Calculated properties

(Ga, Ta) co-doped anatase TiO2 (3 Ga_Ti + 3 Ta_Ti in 8 f.u.), one special quasirandom structure, stress-free, space group P1, ideal anatase axes ordered a ≤ b, monodomain, fixed strain, T = 0 K by LDA (remark: the same calculation in r2SCAN+rVV10 missed its lab check) → avg. static dielectric constant κ 25.1, static dielectric constant along a 20.2, b-axis static dielectric constant 38.3, static permittivity parallel to the c axis 16.7
perovskite SrHfO3 with 6 Sr replaced by Ba in a supercell of 8 formula units, constant-strain, single-domain values at 0 K for one stress-free quasirandom P2/m structure, pseudocubic axes ordered a ≤ b ≤ c by GGA-PBEsol (remark: the same calculation in r2SCAN+rVV10 missed its lab check; its symmetry isn't settled) → avg. static dielectric constant κ 41.6, static dielectric constant along a 43.7, b-axis static dielectric constant 44.6, static permittivity parallel to the c axis 36.5
Sc-doped monoclinic HfO2 (P21/c) with Sc on 6.25% of cation sites and charge-compensating vacancies on 1.56% of O sites, epitaxially strained to the (111) plane of the polar phase at +1% biaxial strain, in its own lowest-energy orientation, single Hf30Sc2O63 SQS by GGA-PBEsol (remark: not checked against measurements) → orientationally averaged static dielectric constant, clamped cell 18.9, zero-frequency out-of-plane permittivity, strain-clamped, with long axis roughly 55° and twofold axis roughly 55° from the film normal and the normal in the obtuse monoclinic angle 20.0, mean optical dielectric constant 5.10, lowest principal static dielectric constant at constant strain 16.3, middle principal static relative permittivity at fixed strain 19.8, largest principal static dielectric constant at fixed strain 20.7
polar o-Hf0.5Zr0.5O2 with 6.25% of the cations replaced by Ge, (111) film, equibiaxial strain +1%, one SQS realization, cell contents Hf15Zr15Ge2O64 by LDA (remark: not checked against measurements) → orientationally averaged static dielectric constant, clamped cell 24.5, low-frequency dielectric constant along the growth direction at constant strain 24.4, mean optical dielectric constant 5.28, static dielectric constant along the long a axis at fixed strain 20.0, κ along b (static, fixed strain) 27.0, polar-axis (c) static dielectric constant, strain-clamped 26.5
polar o-ZrO2 co-doped on the cation sublattice with Sc (6.25%) and Nb (6.25%), stress-free, Zr28Sc2Nb2O64 SQS supercell, one configuration by HSE → orientationally averaged static dielectric constant, clamped cell 25.6, static dielectric constant along the long a axis at fixed strain 21.4, κ along b (static, fixed strain) 27.7, polar-axis (c) static dielectric constant, strain-clamped 27.6
tetragonal (P42/nmc) ZrO2 doped with 6.25 at.% Si (cation basis), epitaxially strained to the (111) plane of the polar phase at 0% biaxial strain, in its own lowest-energy orientation, single Zr30Si2O64 SQS by LDA (remark: the same calculation in r2SCAN+rVV10 missed its lab check; functionals disagree widely) → orientationally averaged static dielectric constant, clamped cell 34.7, static εzz at fixed strain, z along the film normal and the fourfold axis at about 55° to z 32.0, lowest principal static dielectric constant at constant strain 24.0, middle principal static relative permittivity at fixed strain 38.1, largest principal static dielectric constant at fixed strain 42.2
a (111) superlattice of perovskite SrTiO3 and BaTiO3, 3 and 1 cation planes in turn, stress-free, space group Cm, pseudocubic axes a ≤ b ≤ c, single domain at 0 K and fixed strain by GGA-PBEsol (remark: the same calculation in r2SCAN+rVV10 missed its lab check; functionals disagree over twofold along one direction; the cell is polar, so this may be a frozen ferroelectric's response; its symmetry isn't settled; omits the quantum motion that keeps real SrTiO3 non-polar) → avg. static dielectric constant κ 188, static permittivity ε⊥ perpendicular to the layers 196, static dielectric constant along a 232, b-axis static dielectric constant 184, static permittivity parallel to the c axis 147
Hf0.5Zr0.5O2 in the monoclinic P21/c phase, Gd substituting on 3.12% of cation sites and F on 1.56% of anion sites, stress-free, Zr16Hf15GdO63F SQS supercell, one configuration by r²SCAN → orientationally averaged static dielectric constant, clamped cell 18.8, lowest principal static dielectric constant at constant strain 15.5, middle principal static relative permittivity at fixed strain 19.7, largest principal static dielectric constant at fixed strain 21.2
monoclinic P21/c Hf0.5Zr0.5O2 co-doped with Ca (6.25%) and W (6.25%) on the cation sublattice, stress-free, Hf14Zr14Ca2W2O64 SQS supercell, one configuration by GGA-PBEsol → orientationally averaged static dielectric constant, clamped cell 20.7, lowest principal static dielectric constant at constant strain 16.9, middle principal static relative permittivity at fixed strain 21.8, largest principal static dielectric constant at fixed strain 23.5
Ruddlesden-Popper Sr3Ti2O7, (001) film at +3% biaxial strain, space group Cmc21, the ideal Ruddlesden-Popper cell's axes a ≤ b, single domain at 0 K and fixed strain by r2SCAN+rVV10 with PBEsol's Born charges and ε∞ (remark: this method missed its lab check; the cell is polar, so this may be a frozen ferroelectric's response) → avg. static dielectric constant κ 48.7, static out-of-plane permittivity 21.5, static dielectric constant along a 62.3, b-axis static dielectric constant 62.3, static permittivity parallel to the c axis 21.5
perovskite SrTiO3 supercell of 4 formula units with 1 Ti replaced by Mg and 1 O removed, 0 K clamped monodomain response, lowest-energy atomic arrangement found, zero-stress geometry in Pm, axes apc ≤ bpc ≤ cpc by LDA (remark: the same calculation in r2SCAN+rVV10 missed its lab check; a very soft mode makes the permittivity uncertain along one axis; the cell is polar, so this may be a frozen ferroelectric's response; omits the quantum motion that keeps real SrTiO3 non-polar) → avg. static dielectric constant κ 93.6, static dielectric constant along a 57.4, b-axis static dielectric constant 68.9, static permittivity parallel to the c axis 155
BaSnO3 perovskite, SG I4/mcm, relaxed to stress = 0, apc ≤ bpc ≤ cpc, 1 domain, 0 K, const. strain by LDA (remark: its symmetry isn't settled) → avg. static dielectric constant κ 20.3, static dielectric constant along a 20.4, b-axis static dielectric constant 20.4, static permittivity parallel to the c axis 20.3
Ca-doped polar orthorhombic Hf0.5Zr0.5O2 (Pca2₁) with Ca on 6.25% of cation sites and charge-compensating vacancies on 3.12% of O sites, (111) film, equibiaxial strain -2%, one SQS realization, cell contents Hf15Zr15Ca2O62 by LDA (remark: not checked against measurements) → orientationally averaged static dielectric constant, clamped cell 23.3, low-frequency dielectric constant along the growth direction at constant strain 24.6, mean optical dielectric constant 5.19, static dielectric constant along the long a axis at fixed strain 19.3, κ along b (static, fixed strain) 22.4, polar-axis (c) static dielectric constant, strain-clamped 28.1
tetragonal P42/nmc ZrO2 co-doped with La on 6.25% of cation sites and F on 3.12% of anion sites, stress-free, Zr30La2O62F2 SQS supercell, one configuration by HSE (remark: the same calculation in r2SCAN+rVV10 missed its lab check) → orientationally averaged static dielectric constant, clamped cell 54.1, lowest principal static dielectric constant at constant strain 20.2, middle principal static relative permittivity at fixed strain 65.9, largest principal static dielectric constant at fixed strain 76.1
P42/nmc-phase ZrO2 whose cation sites are 18.8% Bi and whose O sites are 4.69% vacant, the vacancies compensating the dopant, stress-free, Zr26Bi6O61 SQS supercell, one configuration by r²SCAN (remark: the same calculation in r2SCAN+rVV10 missed its lab check; the tetragonal cell is distorted, and is tetragonal only on average; the cell is held, and may deform if free) → orientationally averaged static dielectric constant, clamped cell 44.3, lowest principal static dielectric constant at constant strain 31.2, middle principal static relative permittivity at fixed strain 46.6, largest principal static dielectric constant at fixed strain 55.1
monoclinic (P21/c) Hf0.5Zr0.5O2 with B on 12.5% of the cation sites and compensating vacancies on 3.12% of the O sites, stress-free, one quasi-random Hf14Zr14B4O62 cell by GGA-PBEsol → orientationally averaged static dielectric constant, clamped cell 17.2, lowest principal static dielectric constant at constant strain 15.0, middle principal static relative permittivity at fixed strain 17.7, largest principal static dielectric constant at fixed strain 18.9
indium and tantalum co-doped tetragonal-phase HfO2 (P42/nmc), at 12.5% and 12.5% of cation sites, respectively, stress-free, Hf24In4Ta4O64 SQS supercell, one configuration by LDA (remark: the same calculation in r2SCAN+rVV10 missed its lab check; the tetragonal cell is distorted, and is tetragonal only on average) → orientationally averaged static dielectric constant, clamped cell 39.5, lowest principal static dielectric constant at constant strain 18.2, middle principal static relative permittivity at fixed strain 44.2, largest principal static dielectric constant at fixed strain 56.1
polar o-Hf0.5Zr0.5O2 with 12.5% of the cations replaced by Sn, stress-free, Hf14Zr14Sn4O64 SQS supercell, one configuration by LDA → orientationally averaged static dielectric constant, clamped cell 22.5, static dielectric constant along the long a axis at fixed strain 19.4, κ along b (static, fixed strain) 24.2, polar-axis (c) static dielectric constant, strain-clamped 23.9
monoclinic (P21/c) ZrO2 with Sr on 6.25% of the cation sites and compensating vacancies on 3.12% of the O sites, with the dopants filling adjacent cation planes in turn, normal to the polar phase's b axis, stress-free, Zr30Sr2O62 cell by HSE → orientationally averaged static dielectric constant, clamped cell 19.8, lowest principal static dielectric constant at constant strain 17.1, middle principal static relative permittivity at fixed strain 20.9, largest principal static dielectric constant at fixed strain 21.3
TiO2:In (rutile, 4 In_Ti + 2 V_O in 8 f.u.), lowest arrangement found, stress-free, space group Imma, the ideal rutile cell's axes a ≤ b, single domain at 0 K and fixed strain by LDA (remark: the same calculation in r2SCAN+rVV10 missed its lab check; the rutile cell is probably only metastable; undoped rutile TiO2 comes out much too soft) → avg. static dielectric constant κ 18.2, static dielectric constant along a 15.2, b-axis static dielectric constant 15.2, static permittivity parallel to the c axis 24.3
Zn-doped polar orthorhombic Hf0.5Zr0.5O2 (Pca2₁) with Zn on 3.12% of cation sites and charge-compensating vacancies on 1.56% of O sites, (111) film, equibiaxial strain -2%, one SQS realization, cell contents Zr16Hf15ZnO63 by GGA-PBEsol (remark: not checked against measurements) → orientationally averaged static dielectric constant, clamped cell 23.5, low-frequency dielectric constant along the growth direction at constant strain 24.8, mean optical dielectric constant 5.30, static dielectric constant along the long a axis at fixed strain 20.2, κ along b (static, fixed strain) 24.7, polar-axis (c) static dielectric constant, strain-clamped 25.5
tetragonal (P42/nmc) Hf0.5Zr0.5O2 doped with 6.25 at.% Si (cation basis), epitaxially strained to the (001) plane of the polar phase at 0% biaxial strain, in its own lowest-energy orientation, single Hf15Zr15Si2O64 SQS by GGA-PBEsol (remark: the same calculation in r2SCAN+rVV10 missed its lab check; the tetragonal cell is distorted, and is tetragonal only on average; linear only in small fields) → orientationally averaged static dielectric constant, clamped cell 32.0, static permittivity normal to the film at fixed strain, with its fourfold axis in the film's plane 36.7, lowest principal static dielectric constant at constant strain 20.1, middle principal static relative permittivity at fixed strain 31.8, largest principal static dielectric constant at fixed strain 44.1
perovskite CaTiO3 with 7 Ti replaced by Sn in a supercell of 8 formula units, constant-strain, single-domain values at 0 K for one stress-free quasirandom P-1 structure, pseudocubic axes ordered a ≤ b ≤ c by GGA-PBEsol (remark: the same calculation in r2SCAN+rVV10 missed its lab check; r2SCAN+rVV10 overestimates undoped CaTiO3's permittivity) → avg. static dielectric constant κ 22.9, static dielectric constant along a 29.6, b-axis static dielectric constant 19.5, static permittivity parallel to the c axis 19.6
polar orthorhombic (Pca21) ZrO2 with Sn on 25% of the cation sites, stress-free, one quasi-random Zr24Sn8O64 cell by LDA → orientationally averaged static dielectric constant, clamped cell 24.4, static dielectric constant along the long a axis at fixed strain 19.8, κ along b (static, fixed strain) 25.4, polar-axis (c) static dielectric constant, strain-clamped 28.1